Within r2SCAN+rVV10, a CaS(100) [Fm-3m]/BaO(100) [Fm-3m] stack is found to have a work of separation per unit area of 0.927 J m⁻², a shortest distance across the interface of 2.65 Å and a dipole potential step across the interface of 2.31 eV. a SrMnO<sub>3</sub>(111) [Pm-3m]/BaAl<sub>2</sub>O<sub>4</sub>(0001) [P6<sub>3</sub>22] stack was studied in r2SCAN+rVV10, where its work of separation per unit area equals 1.98 J m⁻², its shortest distance across the interface equals 1.83 Å and its dipole potential step across the interface equals -0.0908 eV.